Calculated properties

Within GGA-PBEsol, Pb4CdTeS4 (space group Immm) (remark: doubtful: the cell and its end members may not have kept one structure) is found to have a Pb4CdTe5–Pb4CdS5 mixing energy (Immm endmembers as reference) of 29.26 meV atom⁻¹. Pb4CdTe2S3 (space group Immm) was studied in r²SCAN (remark: doubtful: the cell and its end members may not have kept one structure), where its Pb4CdTe5–Pb4CdS5 mixing energy (Immm endmembers as reference) equals 39.85 meV atom⁻¹.